First-principles data

Q: What does r²SCAN give for a (10-11) slab of Ba2Pd6Si (R-3m)?
A: The WF is 3.18 eV.

Q: What does r²SCAN give for a (001) slab of PrRu2Si2 (I4/mmm)?
A: The WF is 2.08 eV.

Q: What does DFT-LDA give for a (10-12) slab of zirconium(III) nitride (ZrN) (P6_3/mmc)?
A: The WF is 3.89 eV.
As measured, ZrN (Fm-3m) has a work function of 3.9 eV.

Task: estimate the r²SCAN result for a (201) slab of Sc5Ir4Ga (P4/m).
Answer: WF 3.80 eV

Q: What does r²SCAN give for the (102) surface of ScCoGa5 (P4/mmm) (no spin)?
A: The WF is 4.36 eV.

Task: estimate the r2SCAN+rVV10 result for the (110) surface of Cs2PdAu2 (Cmcm).
Answer: WF 1.74 eV

Q: What does r²SCAN give for the (001) surface of Ac2NTe (P4/nmm)?
A: The WF is 1.42 eV.

Task: estimate the r²SCAN result for the (110) surface of HfRuSb (F-43m).
Answer: WF 4.06 eV

Q: What does r²SCAN give for a (101) slab of ZrCo2Al5 (I4/mmm)?
A: The WF is 4.54 eV.

Q: What does r2SCAN+rVV10 give for a (102) slab of AcTe3 (P2_1/m)?
A: The WF is 5.50 eV.

Q: What does r²SCAN give for the (3-2-12) surface of Zr6Ru6OsAl (R-3)?
A: The WF is 4.24 eV.

Task: estimate the r²SCAN result for the (10-12) surface of BaCuGe (P63/mmc).
Answer: WF 3.04 eV

Q: What does GGA-PBEsol give for a (010) slab of Sc2SiSb (Cmcm)?
A: The WF is 4.53 eV.

Task: estimate the r2SCAN+rVV10 result for a (112) slab of CsBa4Ge3 (I4/mcm).
Answer: WF 1.96 eV

Q: What does r²SCAN give for the (110) surface of PdSbO4 (I41md)?
A: The WF is 6.97 eV.

Q: What does r²SCAN give for the (10-10) surface of HfN (P63/mmc)?
A: The WF is 3.28 eV.
In the lab, HfN (Fm-3m) shows a work function of 3.7 eV.

Q: What does r²SCAN give for a (211) slab of Sc2CuSi2 (P4/mbm)?
A: The WF is 3.90 eV.

Q: What does r²SCAN give for a (221) slab of Nb4PtZn2 (Cmmm)?
A: The WF is 4.17 eV.

Q: What does r²SCAN give for a (110) slab of pyrochlore gadolinium ruthenate?
A: The WF is 4.20 eV.

Q: What does r²SCAN give for the (121) surface of La2Pd3Ge5 (Ibam)?
A: The WF is 3.11 eV.

Task: estimate the r²SCAN result for a (112) slab of Ti3V2Re4Pd (P4/mmm).
Answer: WF 3.97 eV

Q: What does r2SCAN+rVV10 give for the (221) surface of RhCuAl2 (Cmme)?
A: The WF is 4.61 eV.

Task: estimate the r²SCAN result for a (100) slab of HfTi4N (C2/c).
Answer: WF 3.74 eV

Task: estimate the r²SCAN result for a (102) slab of Ni2ZnSi (P4/mmm) (spin-unpolarized).
Answer: WF 4.95 eV

Q: What does r²SCAN give for a (401) slab of Zr3Pd4P3 (Pnma)?
A: The WF is 4.00 eV.

Task: estimate the r2SCAN+rVV10 result for a (0001) slab of NaPtGa2 (R-3m).
Answer: WF 1.88 eV

Q: What does r2SCAN+rVV10 give for the (001) surface of LiW3Si6 (P4/nmm)?
A: The WF is 3.20 eV.

Task: estimate the r2SCAN+rVV10 result for a (0001) slab of Ta3NbS6 (P6_322).
Answer: WF 3.59 eV

Task: estimate the r²SCAN result for the (001) surface of LaYPd5Si2 (P4/mmm).
Answer: WF 2.49 eV

Q: What does r²SCAN give for a (10-11) slab of Y2SnSb (R-3m)?
A: The WF is 3.06 eV.

Task: estimate the GGA-PBEsol result for a (012) slab of Nb6O (Fddd).
Answer: WF 3.99 eV

Q: What does r²SCAN give for a (001) slab of BaLaAlOsSiO3 (P4/nmm)?
A: The WF is 1.81 eV.